r²SCAN predicts that an O atom (bonded to 1 In, 1 Ga and 2 Zn at 1.97 to 2.14 Å) in In-Ga-Zn oxide (amorphous, 3:1:1 metal atomic ratio) (defect-free quenched configuration #7) (remark: such values missed their lab check; a learned potential made the glass) has a quadrupole coupling C_Q of ¹⁷O of -1.81 MHz and a field-gradient asymmetry η of 0.65.

binary-encounter-Bethe (BEB) theory on Hartree-Fock orbitals with an ωB97M-V threshold gives gaseous GaCl2(OSiMe3) (name: dichloro(trimethylsiloxo)gallium) (remark: this method missed its lab check) a peak total electron-impact ionization cross section of 21.1 Å².

r2SCAN with a full core hole predicts that an O atom (neighbours In at 2.03 Å (which has 5 O), In at 2.09 Å (6 O), In at 2.12 Å (5 O)) in amorphous ternary oxide containing indium and gallium in a mole ratio of 1 to 1 (melt-quench model no. 5, without defects, 1 eV smearing, energy calibration from the experimental ZnO peak position) (remark: such values missed their lab check; a learned potential made the glass) has an onset of the O K-edge absorption (where the cross-section reaches 0.25 Mb) of 531.37 eV, a centroid of the O K-edge absorption (over 528 to 548 eV) of 538.50 eV, a peak energy of the O K-edge absorption (1st of 5 peaks) of 532.8 eV, a peak energy of the O K-edge absorption (2nd of 5 peaks) of 537.1 eV, a peak energy of the O K-edge absorption (3rd of 5 peaks) of 540.8 eV and a peak energy of the O K-edge absorption (4th of 5 peaks) of 542.9 eV.

HSE06 at r2SCAN's lattice predicts that N on O's site in HfO2 in Pca21 (charge +1, at a 3-fold site of O, C1 symmetry) has a bond length N-O (at the defect) of 1.511 Å.

r²SCAN gives beryllium grain-boundary diffusion along the CSL Σ5 (310)[001] symmetric tilt boundary in face-centred cubic rhodium (remark: this method missed its lab check) an energy of the substitutional Be above the most stable state of Be there of 0.48 eV, an energy of the pair of substitutional Be and a vacancy on Rh sites above the most stable state of Be there of 1.73 eV and an energy of the Be interstitial or interstitialcy above the most stable state of Be there of 0.00 eV.

RPBE//rev-vdW-DF2 predicts that (CH₃)₃CNH₂(ads) → CH₃C(CH₂)(CH₃)NH₂(ads) + H(ads) on acetylacetonate-covered Mo(110) (2.3 ligands/nm²) (1.75 nm² cell, acac: acetylacetonate) (remark: the layer has a lower arrangement that the search missed; any barrier to entering the layer is left out) has an energy of the transition state relative to the gas-phase reactant of 1.76 eV.

r²SCAN predicts that an In atom (bonded to 5 O; to 6 O without the defect; 2.46 Å from the defect) at an O vacancy holding one H (charge +1; as H on metal; the missing O was bonded to 2 In, 1 Ga and 1 Zn; nearest metals Ga at 1.8 Å, Zn at 2.1 Å, In at 2.2 Å, In at 2.5 Å and In at 3.4 Å) in amorphous In-Ga-Zn oxide (In:Ga:Zn = 3:2:1) (remark: not checked against measurements; a learned potential made the glass; without the cell's charged background, about 0.2 eV higher per unit of positive charge; with the core hole its sign may differ) has an initial-state In 1s binding-energy shift (relative to its element's mean in the defect-free film) of 0.03 eV and an initial-state In 1s binding-energy shift (relative to the same atom without the defect) of 0.41 eV.

r2SCAN ΔSCF on HSE06 geometries gives an O atom (bonded to 3 Al at 1.73 to 2.06 Å; 4.7 Å from the defect's centre; 4.2 Å into the amorphous Al2O3 from the other interface) at an O vacancy (charge 0; 3.3 Å into the amorphous Al2O3 from the interface) in a stack of amorphous Al2O3 on amorphous In3GaZn2O8 (remark: atoms' shifts narrowly missed their lab check; one small model of the interface) a core-level O 1s binding-energy shift (relative to the same atom without the defect) of -0.05 eV.